{"formula": "rock-salt scandium phosphide", "xc": "RPBE//rev-vdW-DF2", "remark": "not checked against measurements", "ΔG_f(200 °C) in the harmonic approximation, relative to solid Sc and black P [eV/atom]": -1.475, "ΔG_f(300 °C) in the harmonic approximation, relative to solid Sc and black P [eV/atom]": -1.470, "ΔG_f(400 °C) in the harmonic approximation, relative to solid Sc and black P [eV/atom]": -1.465}
{"formula": "Ni3Al4", "sg": "Ia-3d", "xc": "optB88-vdW//rev-vdW-DF2", "remark": "not checked against measurements", "Gibbs formation energy at 200 °C, harmonic phonons [eV/atom]": -0.628, "Gibbs formation energy at 300 °C, harmonic phonons [eV/atom]": -0.624, "Gibbs formation energy at 400 °C, harmonic phonons [eV/atom]": -0.621}
{"formula": "PtF4", "sg": "Fdd2", "xc": "RPBE//rev-vdW-DF2", "remark": "not checked against measurements; has imaginary modes", "ΔG_f(200 °C) from Pt(s) and F2(g, 1 bar), harmonic approximation [eV/atom]": -0.811, "ΔG_f(300 °C) from Pt(s) and F2(g, 1 bar), harmonic approximation [eV/atom]": -0.746, "ΔG_f(400 °C) from Pt(s) and F2(g, 1 bar), harmonic approximation [eV/atom]": -0.682}
{"formula": "cubic Nb4C3", "sg": "Pm-3m", "xc": "optB88-vdW//rev-vdW-DF2", "remark": "not checked against measurements; has imaginary modes", "Gibbs formation energy at 200 °C, harmonic phonons [eV/atom]": -0.491, "Gibbs formation energy at 300 °C, harmonic phonons [eV/atom]": -0.491, "Gibbs formation energy at 400 °C, harmonic phonons [eV/atom]": -0.492}
{"formula": "A15 trimolybdenum silicide", "xc": "rev-vdW-DF2", "remark": "not checked against measurements", "Gibbs formation energy at 200 °C, harmonic phonons [eV/atom]": -0.298, "Gibbs formation energy at 300 °C, harmonic phonons [eV/atom]": -0.298, "Gibbs formation energy at 400 °C, harmonic phonons [eV/atom]": -0.297}
{"formula": "monoclinic tungsten tetrachloride", "sg": "C2/m", "xc": "rev-vdW-DF2", "remark": "not checked against measurements; has imaginary modes", "ΔG_f(200 °C) from W(s) and Cl2(g, 1 bar), harmonic approximation [eV/atom]": -0.689, "ΔG_f(300 °C) from W(s) and Cl2(g, 1 bar), harmonic approximation [eV/atom]": -0.625, "ΔG_f(400 °C) from W(s) and Cl2(g, 1 bar), harmonic approximation [eV/atom]": -0.562}
{"formula": "tetragonal Zr3Al2", "sg": "P4_2/mnm", "xc": "RPBE//rev-vdW-DF2", "remark": "not checked against measurements", "Gibbs formation energy at 200 °C, harmonic phonons [eV/atom]": -0.387, "Gibbs formation energy at 300 °C, harmonic phonons [eV/atom]": -0.384, "Gibbs formation energy at 400 °C, harmonic phonons [eV/atom]": -0.381}
{"formula": "rock-salt ZrN", "sg": "Fm-3m", "xc": "r²SCAN+rVV10//rev-vdW-DF2", "remark": "not checked against measurements", "ΔG_f(200 °C) from Zr(s) and N2(g, 1 bar), harmonic approximation [eV/atom]": -1.795, "ΔG_f(300 °C) from Zr(s) and N2(g, 1 bar), harmonic approximation [eV/atom]": -1.746, "ΔG_f(400 °C) from Zr(s) and N2(g, 1 bar), harmonic approximation [eV/atom]": -1.699}
{"formula": "orthorhombic PtF6", "sg": "Pnma", "xc": "rev-vdW-DF2", "remark": "not checked against measurements; open d shells are described poorly without a U", "ΔG_f(200 °C) from Pt(s) and F2(g, 1 bar), harmonic approximation [eV/atom]": -0.840, "ΔG_f(300 °C) from Pt(s) and F2(g, 1 bar), harmonic approximation [eV/atom]": -0.777, "ΔG_f(400 °C) from Pt(s) and F2(g, 1 bar), harmonic approximation [eV/atom]": -0.714}
{"formula": "orthorhombic tantalum pentabromide", "sg": "Pnma", "xc": "r²SCAN+rVV10//rev-vdW-DF2", "remark": "not checked against measurements", "ΔG_f(200 °C) from Ta(s) and Br2(g, 1 bar), harmonic approximation [eV/atom]": -0.983, "ΔG_f(300 °C) from Ta(s) and Br2(g, 1 bar), harmonic approximation [eV/atom]": -0.920, "ΔG_f(400 °C) from Ta(s) and Br2(g, 1 bar), harmonic approximation [eV/atom]": -0.858}
{"formula": "tetragonal Zr3P", "sg": "P4_2/n", "xc": "r²SCAN+rVV10//rev-vdW-DF2", "remark": "not checked against measurements", "ΔG_f(200 °C) in the harmonic approximation, relative to solid Zr and black P [eV/atom]": -0.949, "ΔG_f(300 °C) in the harmonic approximation, relative to solid Zr and black P [eV/atom]": -0.944, "ΔG_f(400 °C) in the harmonic approximation, relative to solid Zr and black P [eV/atom]": -0.939}
{"formula": "HfF4", "sg": "C2/c", "xc": "optB88-vdW//rev-vdW-DF2", "remark": "not checked against measurements; has imaginary modes", "ΔG_f(200 °C) from Hf(s) and F2(g, 1 bar), harmonic approximation [eV/atom]": -3.606, "ΔG_f(300 °C) from Hf(s) and F2(g, 1 bar), harmonic approximation [eV/atom]": -3.539, "ΔG_f(400 °C) from Hf(s) and F2(g, 1 bar), harmonic approximation [eV/atom]": -3.474}